{"compound": "(11-20) trigonal Al2GaP2As surface", "space_group": "No. 156", "system": "3.9 Å thick film", "method": "SCAN", "electron affinity [eV]": 3.7}
{"compound": "trigonal Mg3ICl5", "space_group": "No. 157", "system": "2D form, layer count 1", "method": "PBEsol+D3", "remark": "doubtful", "electron affinity [eV]": 2.5}
{"compound": "(11-20) hexagonal LiCuS surface", "space_group": "No. 194", "system": "5.8 Å thick film", "method": "r²SCAN", "electron affinity [eV]": 3.1}
{"compound": "1T-SnSe2", "space_group": "P-3m1", "system": "sheet, 4 layers", "method": "LDA", "electron affinity [eV]": 5.6, "experimental value": "SnSe2 (P-3m1): electron affinity = 5.18 eV (n-type)"}
{"compound": "(100) orthorhombic ordered Ga0.4Al0.6P0.6As0.4 surface", "space_group": "No. 44", "system": "4.0 Å thick film", "method": "GGA-PBE", "electron affinity [eV]": 3.7}
{"compound": "2H-WSSe", "system": "2D form, N = 3 layers", "method": "PBE0@PBE", "remark": "doubtful", "electron affinity [eV]": 2.7}
{"compound": "(100) tetragonal Na4MgTe2Cl2 surface", "space_group": "No. 139", "system": "5.9 Å thick film", "method": "LDA", "electron affinity [eV]": 3.1}
{"compound": "(11-20) rhombohedral YAlO3 surface", "space_group": "No. 167", "system": "7.9 Å thick film", "method": "LDA", "electron affinity [eV]": 2.7}